DFT results

AuSn (P6_3/mmc), NiAs-type structure, in shear on (0001) along [1-100], other stresses relaxed by DFT (r2SCAN) → true shear stress at a shear strain of 1.4% 0.39 GPa, true shear stress at a shear strain of 3.5% 0.94 GPa, true shear stress at a shear strain of 7% 1.74 GPa, true shear stress at a shear strain of 10.5% 2.44 GPa, true shear stress at a shear strain of 12.2% 2.66 GPa, true shear stress at a shear strain of 13% 2.69 GPa
O_i in a-In-Zn-O (In:Zn = 1:3), at a site where it rests at charge 0 as a peroxide ion, with O bonded to Zn at 1.94 Å, Zn at 2.09 Å, In at 2.42 Å, and O bonded to Zn at 2.01 Å, In at 2.16 Å, Zn at 2.50 Å by DFT (r2SCAN) (remark: a learned potential made the glass; not checked against measurements, and a related check on crystals missed; a single hole may be bound too weakly; one site in one model) → E_CBM - E(−/2−) 0.35 eV, E(−/2−) - E_VBM 0.52 eV
monoclinic hafnium oxide, Hf-site vanadium, charge 0, spin 1/2, about C1 symmetry, nucleus: V with 7 O at 1.84 to 2.34 Å, part of the defect and with the most spin by r²SCAN on HSE06 geometries (remark: not checked against measurements) → vanadium-51 quadrupolar coupling CQ 9.74 MHz
alpha-gallium mononitride, Tc dopant on a Ga site, charge +1, spin 1/2, about Cs symmetry, nucleus: Ga with 4 N at 1.92 to 2.01 Å, 3.12 Å from the atom with the most spin by DD-PBE0 on HSE06 geometries → ⁶⁹Ga quadrupole coupling constant 23.0 MHz, local spin population from Voronoi analysis 0.012 electrons
lead sulfide (Fm-3m), mode I cleavage on (111), cut between atomic planes 1.73 Å apart, with Pb outermost on one side and S on the other by r²SCAN+rVV10 on r²SCAN geometries (remark: not checked against measurements) → peak cohesive stress in unrelaxed cleavage, approximated by the stress at r2SCAN's peak-stress opening 16.7 GPa
CCHCHCC* dissociation to CHCC* + CHC* on Mo5Si3(110)-Si by RPBE//rev-vdW-DF2 → barrier height from the adsorbed reactant to the transition state 1.91 eV
indium zinc oxide (amorphous, 1 In per 2 Zn), In atom (bonded to 5 O and 1 H; to 5 O without the defect; 1.82 Å from the defect) at interstitial H (charge -1; as H on metal; nearest metals Zn at 1.6 Å, In at 1.8 Å, Zn at 2.4 Å, Zn at 2.9 Å and Zn at 3.1 Å) by HSE06 on r²SCAN geometries (remark: such values missed their lab check, which had only other elements; a learned potential made the glass; usually not the lowest form at this charge) → ¹¹⁵In C_Q -295 MHz
Si0.5Ge0.5(100)-(2 × 1) with singly H-capped dimer atoms and 4.9 × 10¹⁴ cm⁻² of H replaced by F, recoil ejection of F from the surface, kick along the outward normal to the F atom, which has 1 F-Si bond to the surface and is outermost, 1.22 nm² cell at 0 K, one trajectory after a recoil of 5.167 eV by r²SCAN molecular dynamics (remark: may be off, as the trajectory didn't conserve energy well) → angle between the F3Si velocity and the surface normal at the moment of escape 35 °, lateral center-of-mass kinetic energy of F3Si upon detachment from the surface 0.08 eV, kinetic energy of the F3Si group about its centre of mass as it comes free 1.35 eV, kinetic energy of the substrate when the F3Si group clears the surface 0.17 eV, max. displacement in the slab as the F3Si group gets clear 0.19 Å
diamond cubic Si (Fd-3m), Ga on Si's site next to interstitial Co, charge 0, spin 1, about C3v symmetry, nucleus: Si with 3 Si at 2.35 to 2.36 Å, 1 Ga at 2.45 Å and 1 Co at 2.72 Å, 2.72 Å from the atom with the most spin, mean of 3 alike by hybrid DFT (HSE06) → local spin population from Voronoi analysis -0.001 electrons, Ns↑ − Ns↓ in the atom's PAW sphere 0.003 electrons, Np↑ − Np↓ in the atom's PAW sphere -0.003 electrons, atomic d spin population ρd (PAW sphere) 0.002 electrons
carbon at an interstitial site near the interface of nitrided SiO2 with the polar basal faces of 4H-SiC, 0.6 Å into the amorphous SiO2 from interface 2, the C face, (000-1), of 4H-SiC against nitrided SiO2, bonded to 1 N + 1 O + 1 Si at charge +2, bonded to 1 N + 1 O + 2 Si at charge -2, Fermi level at the VBM of 4H-SiC, against graphite by hybrid DFT (HSE06) (remark: one site in one model; not checked against measurements) → formation energy of the +2 charge state 2.90 eV
an O dangling bond (backed by two Hf) near the interface of amorphous HfO2 on monolayer MoS2, 1.2 Å into the amorphous HfO2 from interface 1 by HSE06+D3(BJ) (remark: one site in one model; a metastable level; this method missed its lab check) → trap level Et(+1/0) measured from EV of the MoS2 monolayer 0.52 eV
clean Cu(110), ordered monolayer of the carboxylic acid C7H6O2 (R-COOH → RCOO* + ½ H2, R = phenyl), 3.72 molecules per nm², 1 per cell by rev-vdW-DF2 → avg. no. of bonds to substrate 2 per molecule, mean O_ads–Cu_surf bond length 1.94 Å
Si–N bond-breaking reaction of Si(NHSiH3)2(NH2)-NHSiH3 (a cluster representing silicon nitride) with HF and HCl in water, 3 further explicit waters, etchant at 1 mol/L, its parts already together, associative path by r²SCAN-D4/SMD//B3LYP-D4 (remark: this method missed its lab check; ωB97M-V's Si-N barriers are far below those from measured etch rates) → Gibbs free energy barrier at 25 °C (largest rise from the reactants or any preceding minimum) 27.3 kJ/mol, log10 k (Eyring, per bond, k in s⁻¹, 25 °C, 1 M preassociated etchant) 8.0
MgZnO2 (Pmc2_1), Re(Zn), an ordered alloy by DD-RSH-CAM → most positive thermodynamically stable charge state 4 e
monoclinic zirconia (P2_1/c), Mg(Zr)–F(O) center, charge 0, spin 1/2, on the O site with 3 Zr at a mean 2.09 Å, about C1 symmetry, nucleus: O with 3 Zr at 2.05 to 2.21 Å, 2.66 Å from the atom with the most spin by PBEsol on HSE06 geometries (remark: this charge is never the stable one) → ¹⁷O A_iso -9.05 MHz, uniaxial hyperfine constant b of the oxygen-17 nucleus (A∥ = a + 2b) -15.2 MHz, electric quadrupole interaction constant eQV_zz/h of O-17 -1.73 MHz, local spin population from Voronoi analysis 0.097 electrons
Ge on Si's site near the interface of SiO2 on Si0.75Ge0.25(001) strained to Si, 5.8 Å into the amorphous SiO2 from interface 1, at a site bonded to 4 O, Fermi level at the VBM of Si0.75Ge0.25, against Ge and Si by DFT (r2SCAN) (remark: one site in one model; not checked against measurements) → formation energy of the 0 charge state 3.76 eV
the reaction HCOOH* → HCOO* + H* on Mo(321) precovered with 1.2 C6H6 per nm², 1.67 nm² cell by harmonic transition-state theory on optB88-vdW//rev-vdW-DF2 (remark: the same calculation in rev-vdW-DF2 missed its lab check on clean surfaces' barriers; any barrier to entering the layer is left out) → log10 of the unblocked reaction probability per gas-surface encounter at 300 °C (no blocking by the layer) 0.0
melt-quenched amorphous InGaZnO4 (quench rate 270 K/ps), O atom (bonded to 3 In and 1 Ga; 2.91 Å from the defect) at an O vacancy with one H 4.0 Å away (charge -1; as H on metal; the missing O was bonded to 2 In and 1 Ga; the metals nearest to the vacant site are Zn at 1.7 Å, In at 2.0 Å, In at 2.5 Å, Zn at 3.0 Å and Ga at 3.5 Å) by LAK on r²SCAN geometries (remark: such values missed their lab check; a learned potential made the glass; it may ionize in a larger cell; metals trap two of the electrons, and in HSE06 such forms are almost never as stable as charge +1) → ¹⁷O quadrupolar coupling constant C_Q 1.88 MHz
InGaZnO4 (space group R3m) doped with 3.1×10²¹ cm⁻³ Br on 6.25% of the O sites, crystal with Ga and Zn in separate layers, periodic array of neutral dopants, site beside 1 Ga and 3 Zn, at the undoped r2SCAN lattice, site symmetry 3m, no spin-orbit coupling by DFT (r2SCAN) (remark: the same calculation in HSE06 missed its lab check; the structure may be peculiar to so small a cell; the mass is rough, as the band is strongly mixed) → optical effective mass of electrons m*_opt 0.698 m_0, unscreened plasma energy ħω_p 2.46 eV
reaction Cu(dmap)2* → Cu(CH3N(CH3)CH2CH(CH2)O)(dmap)* + H* on Al-terminated θ-CuAl2(001) precovered with 16.4 H per nm², 1.83 nm² cell, dmap: 1-dimethylamino-2-propoxide by rev-vdW-DF2 (remark: this method missed its lab check on clean surfaces' barriers; the surface itself rearranges; a bond is so stretched that an adsorbate may be little more than its pieces; the layer rearranges into a higher form than its reference, and a lower one may exist; an adsorbed state may be short-lived; it may split as it lands; the barrier may be far too high, as the path may not begin at the reactant's lowest pose; may include a further rebuilding of the surface) → barrier height from the adsorbed reactant to the transition state 3.45 eV
wurtzite AlN with Zn on 8.33% of the cation sites and Ge on 8.33% of the cation sites, stress-free, one quasi-random Al40Zn4Ge4N48 cell, lowest unconstrained path found for polarization reversal in 48 formula units by DFT (r2SCAN) (remark: not checked against measurements) → ferroelectric switching barrier 90.5 meV per formula unit
the gas-phase protolysis Sc(MeCp)3 + HI → Sc(MeCp)2I + MeCpH, MeCpH: 1-methylcyclopentadiene by PW6B95-D3(BJ)//ωB97X-D3(BJ) (remark: the same calculation in ωB97M-V missed its lab check on activation energies) → enthalpy of activation at 298 K (singlet pathway, from separated reactants) 2.2 kJ/mol
reactant complex (RC) for Al(N(CH3)2)3 + H → Al(CH3NCH2)(N(CH3)2)2 + H2, a gas-phase abstraction, doublet by PW6B95-D3(BJ)//ωB97X-D3(BJ) (remark: not checked against measurements) → H(298 K) − ΣH(free reactants, 298 K) -114.1 kJ/mol
clean C54-TiSi2(001), Zr atom (bonded to 4 N, and to Si of the surface) of intact adsorbed Zr(NMe2)4, coverage 0.64 per nm² by r²SCAN ΔSCF on r²SCAN+rVV10 geometries (remark: not checked against measurements; the thin slab distorts; the surface is metastable, as it has a lower form; a bond of the surface opens; less sure for a transition metal in a compound) → core-level Zr 3d5/2 binding-energy shift (relative to Zr bonded to 4 N in gaseous Zr(NMe2)4, after adding the adsorbate-free surface's work function) -0.93 eV, initial-state part of the Zr 3d5/2 shift (relative to Zr bonded to 4 N in gaseous Zr(NMe2)4, after adding the adsorbate-free surface's work function) 1.88 eV, final-state (screening) part of the Zr 3d5/2 shift (relative to Zr bonded to 4 N in gaseous Zr(NMe2)4, after adding the adsorbate-free surface's work function) -2.81 eV